First-principles data

formula; symmetry; functional; result; observed
BaTiN2; P21/c; HSE06; "calculated least direct gap 2.64 eV; calculated band gap with spin-orbit coupling 2.64 eV"; -
half-Heusler IrZrAs; F4̄3m, #216; HSE06; "calculated least direct gap 1.07 eV; calculated band gap with spin-orbit coupling 0.88 eV"; -
rhombohedral Sb2Se3; R-3m; HSE06; "calculated least direct gap 0.32 eV; calculated band gap with spin-orbit coupling 0.19 eV"; Sb2Se3 (phase not stated): smallest direct gap = 1.17 eV (polycrystal, stoichiometric), band gap = 1.2 eV (direct, approximate value)
U₂YO₇; R3̄m, #166; HSE06; calculated least direct gap 2.18 eV; -
Ca2Ge; Fm-3m; r2SCAN; calculated least direct gap 0.82 eV; -
CdCuAgSiSe₄; I4̄, #82; HSE06; calculated least direct gap 1.72 eV; -
WNiCa₂O₆; P2₁/c, #14; r²SCAN+U; calculated least direct gap 3.44 eV; -
In₅As₃S₃; Pmm2, #25; HSE06; "calculated least direct gap 0.97 eV; calculated band gap with spin-orbit coupling 0.95 eV"; -